First-principles data

Within r2SCAN+rVV10, the etch step (*O)2SiF2 + HF(g) → (*O)SiF3 + *OH (HF breaking the Si-O back bond; once the site has reacted with 1 HF) on amorphous SiO2 surface bearing 1.4 free OH groups per square nanometer (at the silicon atom that originally has 1.58 and 1.58 Å Si-F bonds and 1.59 and 1.60 Å Si-O bonds, losing the 1.60 Å bond, 1.45 nm² per cell) (remark: one patch of a glass that a learned potential made; one site of one small amorphous model; the surface is metastable, as it has a lower form) is found to have a highest occupied level of the slab relative to the vacuum level before reaction of -8.13 eV, a slab LUMO energy vs. vacuum before the reaction step of -2.26 eV and a μ⊥(TS) − μ⊥(initial surface) per cell, positive toward the vacuum of 0.06 e Å. Si(100) slab with F surface coverage of 5.1 atoms per square nanometre, built from the bare p(2×2) surface with buckled dimers (1.18 nm² supercell) was studied in r2SCAN+rVV10 (remark: this method missed its lab check on level shifts), where its energy of the slab's highest occupied electronic state, with the vacuum level at zero equals -6.32 eV and its lowest empty electronic level of the slab, measured from vacuum equals -5.33 eV. Within r2SCAN+rVV10, a full inhibitor layer of pinacolborane (bound by HBpin + H* → BC6H12O2* + H2) on amorphous Al2O3 surface bearing 7.2 OH groups per nm² (1.11 nm² supercell, coverage of 2.7 molecules/nm²) (remark: one patch of a glass that a learned potential made; the slab has a lower form) is found to have a top of the occupied states of the slab on the absolute (vacuum) energy scale of -6.04 eV and an energy of the slab's lowest empty electronic level with the vacuum level at zero of -1.43 eV. Within r2SCAN+rVV10, an inhibitor layer of butanethiol (bound by BuSH + OH* → C4H9S* + H2O) on Cu2O(100) with 5.6 bridging OH per nm² (a model of copper's native oxide) (1.43 nm² cell, 0.7 molecules per nm²) is found to have a top of the occupied states of the slab on the absolute (vacuum) energy scale of -4.11 eV and an energy of the slab's lowest empty electronic level with the vacuum level at zero of -2.94 eV. The etch step (*Ge)(*GeH)(*Si)Si(OH) + H2O(g) → (*GeH)(*Si)Si(OH)2 + *GeH (H2O breaking the Si-Ge back bond) on (100) surface of Si0.5Ge0.5 in the 2×1 reconstruction with one H at each end of every dimer (Si site, nearest neighbors before the step: O 1.66 Å, Si 2.36 Å, Ge 2.40 Å, Ge 2.47 Å, bond broken: 2.40 Å, cell area: 1.22 nm²) was studied in r2SCAN+rVV10 (remark: its k-points omit Γ, so the gap may be too wide; one random arrangement of the alloy), where its highest occupied level of the slab relative to the vacuum level before reaction equals -4.92 eV and its slab LUMO energy vs. vacuum before the reaction step equals -3.29 eV. The etch step *AlF + *N + HF(g) + HF(g) → *AlF-F + *N-H + HF(g) (HF splitting its H-F bond over AlF and N, with a second HF as the proton's relay) on AlN(10-10) with all outermost Al and N atoms singly capped by F and H respectively (cell area 0.93 nm²) was studied in r2SCAN+rVV10, where its highest occupied level of the slab relative to the vacuum level before reaction equals -8.55 eV, its slab LUMO energy vs. vacuum before the reaction step equals -3.28 eV, its vacuum-aligned highest occupied level of the product slab, free of gaseous products equals -8.51 eV and its E_LUMO − E_vac of the slab (after the step, any gaseous product desorbed) equals -3.25 eV. Within r2SCAN+rVV10, β-Si3N4(0001) bearing 6.0 NH2 and 6.0 NH per nm², following the adsorption of 2.7 HF per nm² (1.50 nm² supercell) is found to have an energy of the slab's highest occupied electronic state, with the vacuum level at zero of -4.75 eV and a lowest empty electronic level of the slab, measured from vacuum of -0.60 eV. An inhibitor layer of aniline (bound by aniline + OH* → C6H6N* + H2O) on amorphous Ta2O5 surface bearing 4.7 OH groups per nm² (1.27 nm² supercell, coverage of 0.8 molecules/nm²) was studied in r2SCAN+rVV10 (remark: one patch of a glass that a learned potential made; the slab has a lower form), where its top of the occupied states of the slab on the absolute (vacuum) energy scale equals -5.14 eV and its energy of the slab's lowest empty electronic level with the vacuum level at zero equals -3.16 eV. Within HSE06//r2SCAN+rVV10, aminated monoclinic HfO2(001), with 3.8 bridging NH2 and 3.8 bridging OH per nm², after adsorbing 1.9 HCl per nm² (1.05 nm² cell) (remark: a rebuilt layer, which a real surface needn't reach; the starting surface has a lower form) is found to have an energy of the slab's highest occupied electronic state, with the vacuum level at zero of -5.95 eV and a lowest empty electronic level of the slab, measured from vacuum of -0.75 eV.